Computed values

When MgNiSi3 (Cmmm) is calculated with r2SCAN, the NN Ni–Si separation is 2.22 angstrom and the NN Mg–Ni separation is 2.90 angstrom.